First-principles data

r2SCAN meta-GGA run on Nb2CAs MAX phase, (10-10) slab, terminated by As (out of Nb2As) over 2 Nb (out of Nb2As) and 2 C finished: WF = 4.3 eV
r2SCAN meta-GGA run on Zr2Ni2Sn in P4/mbm, (100) slab, terminated by Zr over Ni finished: WF = 3.7 eV
r2SCAN meta-GGA run on Ba5In2Bi in I4/mcm, (001) slab, terminated by a half-occupied layer of Bi over 2 Ba finished: WF = 2.9 eV
r2SCAN meta-GGA run on Pr2Pd2In in P4/mbm, (110) surface, ending in half a plane of Pr over Pd finished: WF = 3.4 eV
r2SCAN meta-GGA run on EuCu4Al8 in I4/mmm, (100) slab, terminated by EuAl4 over Al finished: WF = 3.9 eV
r2SCAN meta-GGA run on TiCuGa2 in P4/mmm, (001) surface, ending in TiCu over 2 Ga finished: WF = 4.1 eV
r2SCAN meta-GGA run on Ti2Ir in I4/mmm, (110) slab, terminated by Ti2Ir over Ti2Ir finished: WF = 4.2 eV
r2SCAN meta-GGA run on Sc3Ni2RhSn3 in P-62m, (11-20) surface, ending in Sc over Ni2Rh finished: WF = 3.8 eV
r2SCAN meta-GGA run on BaPd2Sb2 in P4/nmm, (001) slab, terminated by Pd over 2 Sb finished: WF = 4.5 eV
r2SCAN meta-GGA run on HfZr3O in Pm-3m, (110) surface, ending in HfZrO over 2 Zr finished: WF = 3.1 eV
r2SCAN meta-GGA run on Pt2In3 in P-3m1, (01-11) surface, ending in In over Pt finished: WF = 4.2 eV
r2SCAN meta-GGA run on V4Si2C in Pbam, (130) slab, terminated by V over V and V finished: WF = 4.2 eV
r2SCAN meta-GGA run on Nb7B6C3 in Cmmm, (001) slab, terminated by Nb2B6C over Nb5C2 finished: WF = 4.4 eV
r2SCAN meta-GGA run on Sc9Ga3O2 in P-3m1, (0001) slab, terminated by Sc3Ga over O finished: WF = 3.7 eV
r2SCAN meta-GGA run on Nb4CoSi in P4/mcc, (001) surface, ending in half a plane of CoSi over 4 Nb finished: WF = 4.3 eV
r2SCAN meta-GGA run on Dy2Pd2In in P4/mbm, (110) slab, terminated by Dy over 2 In finished: WF = 3.5 eV
r2SCAN meta-GGA run on Y6In2O in Fm-3m, (110) slab, terminated by Y2In2O over 4 Y finished: WF = 3.1 eV
r2SCAN meta-GGA run on PrNi5 in P6/mmm, (10-11) surface, ending in half a plane of Ni over Ni and Ni finished: WF = 4.2 eV
r2SCAN meta-GGA run on B2 ScAl in Pm-3m, (111) slab, terminated by a half-occupied layer of Al over Sc finished: WF = 3.9 eV
r2SCAN meta-GGA run on TaMnGe in P-62m, (10-10) slab, terminated by a half-occupied layer of Mn over Ge finished: WF = 4.2 eV
r2SCAN meta-GGA run on V3Al2C in P4_132, (111) slab, terminated by 3 V over 3 Al finished: WF = 4.1 eV
r2SCAN meta-GGA run on Zr3NiIr2GaAl2 in Amm2, (011) surface, ending in half a plane of Ga over Ir finished: WF = 4.3 eV
r2SCAN+rVV10 run on SnBi3 in R-3m, (10-11) slab, terminated by 2 Bi over SnBi finished: WF = 4.2 eV
r2SCAN meta-GGA run on GdAu in Cmcm, (110) slab, terminated by Au over Gd finished: WF = 3.8 eV